Simulation summary

AlMe2Cl adsorbed on GaAs(100)-(2×2), ending in As dimers with one H each, coverage 0.78 per nm², intact by RPBE-D3//r2SCAN+rVV10 (remark: not checked against measurements) => binding energy relative to ½ (Me2AlCl)2 in the gas phase (negative = more stable than the free molecule) -0.46 eV
W→Ir substitution (W in place of Ir) at the Σ3 (112)[1-10] symmetric tilt GB in CsCl-structure IrAl, substituting on the most open Ir site, one solute atom per 0.88 nm² by r2SCAN (remark: not checked against measurements) => E_seg vs. substitutional solute in bulk IrAl (E_seg < 0: segregation favored) -0.25 eV
Ta grown pseudomorphically on Pt(100) by PBEsol (remark: the same calculation in r2SCAN+rVV10 missed its lab check on wetting) => incremental formation energy per atom of layer 1 vs. unstrained bulk metal (negative values indicate wetting) -0.26 eV, energy change per atom on transferring metal from its unstrained bulk to monolayer 2 -0.32 eV, energy change per atom on transferring metal from its unstrained bulk to monolayer 3 0.30 eV, energy per unit area to cover the bare substrate with one monolayer taken from the bulk metal -0.54 J/m², per-atom atomization energy of the first adsorbed monolayer, to free atoms and the bare substrate 9.19 eV, overlayer-to-subsurface energy difference per atom, E_sub − E_surf, for the first ML capped by one substrate layer -1.81 eV
low-density non-crystalline InGaZnO4 (mass density 5.24 g/cm³), Zn atom (neighbours O at 1.87, 1.91 and 1.99 Å; H at 1.74 Å; nearest metal Ga at 2.84 Å; 1.74 Å from the defect) at interstitial H (charge 0; as H on metal; nearest metals Zn at 1.7 Å, Zn at 1.8 Å, In at 3.0 Å, Zn at 3.1 Å and Ga at 3.5 Å) by r2SCAN (remark: a learned potential made the glass; the structure isn't a minimum in HSE06; the isotropic part lacks core polarization; this form is never the stable one in HSE06) => isotropic part of the ⁶⁷Zn hyperfine interaction -17.8 MHz, smallest-magnitude principal value of the ⁶⁷Zn hyperfine tensor 6.1 MHz, principal ⁶⁷Zn hyperfine coupling constant of intermediate magnitude -25.4 MHz, ⁶⁷Zn hyperfine principal value (largest in magnitude) -34.2 MHz
L12 Al3Sc (Pm-3m), Ni on Al's site by r2SCAN (remark: not checked against measurements) => Ω_rel -5.8 Å^3, lowest (most negative or least positive) strain derivative of the formation energy among defect orientations, (001) biaxial tension 35 meV/%, maximum dE_f/dε over defect orientations for biaxial tensile strain in the (001) plane 63 meV/%, strain sensitivity of the defect formation energy under [100] uniaxial tensile stress, signed minimum over orientations 14 meV/%, strain sensitivity of the defect formation energy under [100] uniaxial tensile stress, signed maximum over orientations 38 meV/%
adsorbed Al(CH3)3 on Al/Co-terminated CoAl(110) by rev-vdW-DF2 (remark: some starts fell apart, so it may be short-lived) => change in zero-point vibrational energy (ZPVE) upon adsorption 0.05 eV, Bader charge on the adsorbate (net) 0.04 e, work-function difference between the surface with and without the adsorbate, one adsorbate per 0.91 nm² -0.71 eV, upper end of the adsorbate's harmonic vibrational spectrum 3005 cm^-1
one Zr atom on unsupported monolayer h-BN with a four-atom pore (one N and its three neighbours missing) by rev-vdW-DF2 on r2SCAN+rVV10 geometries (remark: the same calculation in r2SCAN+rVV10 missed its lab check) => E_bind at the most favourable binding site, free-atom reference, positive when bound 13.41 eV, ΔE at the most stable site, relative to an adatom on the defect-free sheet -12.33 eV
reactant complex of the gas-phase reaction HfCpCl3 + Si(NH2)(OSiH3)3 → Hf(NH2)Cl3 + Si(OSiH3)3(cyclo[CHCHCHCHCH]), singlet; second reactant: a molecular model of an amino group on oxide; surface modeled: silicon oxynitride by ωB97X-D3(BJ) => Si–C distance (bond formed in the reaction) 3.61 Å, silicon-carbon bond order from Mayer analysis for the bond that the reaction forms 0.00
Si(111):F (1 F per top Si), etch step (*Si)2SiF2 + HCl(g) → (*Si)SiClF2 + *SiH (HCl breaking the Si-Si back bond; once the site has reacted with 1 F2), 1.15 nm² cell by r2SCAN+rVV10 (remark: an adsorbed atom starts beneath the surface) => outward dipole moment of the cell at the TS relative to the unreacted surface -0.08 e Å, Hirshfeld charge at the saddle point on the Cl atom taking part in the reaction -0.06 e, Hirshfeld charge at the saddle point on the H atom taking part in the reaction -0.02 e
β-silicon nitride (P63/m, #176), Ge_N, charge 0, spin 1/2, on the N site with 3 Si at a mean 1.73 Å, about C3h symmetry, nucleus: Si with 4 N at 1.71 to 1.74 Å, 4.4 Å from the atom with the most spin, mean of 6 alike by r2SCAN on HSE06 geometries (remark: this charge is never the stable one; the isotropic part lacks core polarization) => isotropic hyperfine interaction with the ²⁹Si nucleus -4.49 MHz, anisotropic HF interaction constant b for ²⁹Si (defined by A∥ = a + 2b) -0.50 MHz
the gas-phase dissociation RuF⁺ → Ru⁺ + F by ωB97M-V//ωB97X-D3(BJ) (remark: not checked against measurements; includes a large, rough spin-orbit shift; an atom's spin-orbit lowering may be too small) => ΔE_diss(0 K) 3.12 eV
Zr in place of Al at the 180° domain wall on (10-10) in wurtzite AlN, the zigzag inversion boundary IDB*, charge +1, one defect per 93 Å² of wall, wall moving held flat by LDA on r2SCAN+rVV10 geometries (remark: not checked against measurements; uncorrected for its images' field, which can attract the wall) => domain-wall step barrier through the defect, easier direction 2.699 eV, E_b (wall step through the defect, harder direction) 2.707 eV, overall migration barrier of the domain wall past the defect in the easier direction 3.043 eV, E_a for domain-wall motion past the defect (overall, hard direction) 3.070 eV